First-principles data

crystal; space group; case; theory; remark; result
K3As; P63/mmc; -; r2SCAN + spin-orbit coupling; "The undoped crystal's own electrons and holes change the coefficient by 10 μV/K or more up to 10¹⁹ per cm³ at 600 K and up to 10²⁰ at 900 K, and the second set's often at heavier doping and lower temperature too. Those values, of which some even have their sign reversed, hang on the gap, and on giving electrons and holes the same relaxation time. r2SCAN usually makes a gap too narrow. HSE06 gives these bands a gap of 0.71 eV; The holes are so heavy that they may hop rather than move in bands, which the calculation assumes"; undoped conductivity over relaxation time (300 K) 0.00025 ×10¹⁸ per Ω m s
BaPt₃AuGa; P6̄m2, #187; Au-197 Mossbauer data; r2SCAN; -; "quadrupole splitting (Au) -3.03 mm/s; field gradient Vzz (Au) -28.5 ×10²¹ V/m²; field gradient's asymmetry (Au) 0.00"
MnPd5; P-62m; -; PBEsol; -; currents spin polarisation towards the majority -4 %
Sr₂MgMoO₆; I4/m, #87; -; r2SCAN; -; electron polaron binding 230 meV
scheelite LuNbO4; I41/a; F on O's site, in the growth that favours it most; r2SCAN with HSE06 band edges; further charges may be stable; formation energy with Fermi level in mid gap -0.51 eV
NaFe(SeO4)2; C2/m; -; r2SCAN + spin-orbit coupling; -; "magnetic anisotropy constant 0.10 MJ/m³; magnetic anisotropy energy 0.10 meV per magnetic atom"
Nb2Co2GaSb; I-42d; -; GW (G₀W₀@r2SCAN); -; theoretical band gap 1.0 eV
MgTi₂Co₂Ir₂Al; P4̄m2, #115; -; r2SCAN; -; "quadrupole coupling size (Ir) 91.8 MHz; highest NQR line (Ir) 50.1 MHz"
ScCrBr₆; P3̄1c, #163; -; r2SCAN + spin-orbit coupling; -; "magnetic anisotropy constant -0.0037 MJ/m³; magnetic anisotropy energy -0.0052 meV per magnetic atom"
Y₃AlC₃; Pmma, #51; conduction electrons; r2SCAN + spin-orbit coupling; The undoped crystal's own electrons and holes change the coefficient by 10 μV/K or more up to 10²¹ per cm³ at 300 K, up to 10²¹ at 600 K and up to 10²¹ at 900 K, and the second set's often at heavier doping and lower temperature too. Those values, of which some even have their sign reversed, hang on the overlap, and on giving electrons and holes the same relaxation time. r2SCAN can close a real gap. HSE06 gives these bands no gap; Seebeck coefficient at 600 K (doping 1e+18 per cm³) 0 μV/K
sulvanite-type Cu₃NbS₄; -; manganese-for-niobium substitution; r2SCAN with HSE06 band edges; further charges may be stable; transition level below conduction band (-1/-2) 0.13 eV
V₃CrRu₄; Pmmm, #47; -; r2SCAN + spin-orbit coupling; -; "magnetic anisotropy constant 0.088 MJ/m³; magnetic anisotropy energy 0.015 meV per magnetic atom"